{"formula": "rocksalt calcium telluride(001)", "sg": "Fm-3m, No. 225", "case": "18.9-Å-thick slab", "xc": "PET-OMAD-S (machine-learned potential)", "surface energy per unit area [J/m²]": 0.32}
{"formula": "BaLi4N2(110)", "sg": "I4_1/amd, No. 141", "case": "4.1-Å-thick slab", "xc": "PBE", "surface energy per unit area [J/m²]": 1.06}
{"formula": "Al3Cu2(0001)", "sg": "P-3m1, No. 164", "case": "10.1-Å-thick slab", "xc": "revPBE", "remark": "doubtful: it includes the strain energy of another functional's geometry", "surface energy per unit area [J/m²]": 1.12}
{"formula": "Sn2ZnNi(10-10)", "sg": "P-3m1, No. 164", "case": "3.6-Å-thick slab", "xc": "LDA", "remark": "doubtful: it includes the strain energy of another functional's geometry", "surface energy per unit area [J/m²]": 0.95}
{"formula": "NiRuGe2(001)", "sg": "P2_1, No. 4", "case": "4.7-Å-thick slab", "xc": "PET-OMat-S (machine-learned potential)", "surface energy per unit area [J/m²]": 1.01}
{"formula": "ZnLi2Si3(11-20)", "sg": "P3m1, No. 156", "case": "6.1-Å-thick slab", "xc": "optB86b-vdW", "remark": "doubtful: it includes the strain energy of another functional's geometry", "surface energy per unit area [J/m²]": 0.94}
{"formula": "In2Al2BAs5", "sg": "Cm", "case": "(010) surface, 4.0 Å film", "xc": "PBEsol", "surface energy per unit area [J/m²]": 0.52}
{"formula": "Pb2CdS2Se", "sg": "P-3m1", "case": "(10-10) surface, 7.1 Å film", "xc": "PW91", "remark": "doubtful: it includes the strain energy of another functional's geometry", "surface energy per unit area [J/m²]": 0.33}
{"formula": "RhCo2", "sg": "P-3m1", "case": "(10-10) surface, 11.3 Å film", "xc": "SevenNet-0 (machine-learned potential)", "surface energy per unit area [J/m²]": 2.11}
{"formula": "HCdOCl(11-20)", "sg": "P6_3mc, No. 186", "case": "3.7-Å-thick slab", "xc": "PBEsol", "surface energy per unit area [J/m²]": 0.32}
{"formula": "Pd2CoFe(110)", "sg": "Pmmm, No. 47", "case": "4.4-Å-thick slab", "xc": "PW91", "remark": "doubtful: it includes the strain energy of another functional's geometry", "surface energy per unit area [J/m²]": 1.70}
{"formula": "In2AlAs3", "sg": "P3m1", "case": "(11-20) surface, 8.5 Å film", "xc": "PBE", "surface energy per unit area [J/m²]": 0.47}
{"formula": "BiAlNiPd(100)", "sg": "Pmn2_1, No. 31", "case": "4.2-Å-thick slab", "xc": "PBE", "surface energy per unit area [J/m²]": 0.97}
{"formula": "beta-germanium(IV) nitride(0001)", "case": "4.6-Å-thick slab", "xc": "PET-OMAD-S (machine-learned potential)", "surface energy per unit area [J/m²]": 2.17}
{"formula": "InAlO3(10-10)", "sg": "P6_3/mmc, No. 194", "case": "8.5-Å-thick slab", "xc": "r2SCAN", "surface energy per unit area [J/m²]": 1.13}
{"formula": "CdZn2S2Se", "sg": "P3m1", "case": "(11-20) surface, 7.9 Å film", "xc": "r2SCAN", "surface energy per unit area [J/m²]": 0.34}
{"formula": "φ-In2Ag(101)", "case": "13.4-Å-thick slab", "xc": "r2SCAN", "surface energy per unit area [J/m²]": 0.53}
{"formula": "TlCsI2(10-10)", "sg": "P-3m1, No. 164", "case": "4.5-Å-thick slab", "xc": "PBEsol", "remark": "doubtful: it includes the strain energy of another functional's geometry", "surface energy per unit area [J/m²]": 0.11}
{"formula": "Co2GeSi(100)", "sg": "P2_1, No. 4", "case": "4.5-Å-thick slab", "xc": "MACE-MPA-0 (machine-learned potential)", "surface energy per unit area [J/m²]": 1.39}
{"formula": "LiBSe2", "sg": "P3m1", "case": "(11-20) surface, 3.5 Å film", "xc": "LDA", "surface energy per unit area [J/m²]": -0.01}
{"formula": "hcp lanthanum(0001)", "case": "12.1-Å-thick slab", "xc": "PBE+D3(BJ)", "remark": "doubtful: it includes the strain energy of another functional's geometry", "surface energy per unit area [J/m²]": 0.93}
{"formula": "TlAgTe(010)", "sg": "Pnma, No. 62", "case": "9.9-Å-thick slab", "xc": "MACE-MPA-0 (machine-learned potential)", "surface energy per unit area [J/m²]": 0.18}
{"formula": "Sn2Ir(111)", "sg": "Fm-3m, No. 225", "case": "3.7-Å-thick slab", "xc": "r2SCAN", "remark": "doubtful: it includes the strain energy of another functional's geometry", "surface energy per unit area [J/m²]": 0.85}
{"formula": "CoPtGeSi", "sg": "P21", "case": "(100) surface, 9.5 Å film", "xc": "LDA", "remark": "doubtful: it includes the strain energy of another functional's geometry", "surface energy per unit area [J/m²]": 1.13}